DFT results

With DFT (PBEsol), we obtain for MnGe2 (C2/m) an average distance from the Mn site to its 11 nearest neighbors of 2.607 Å.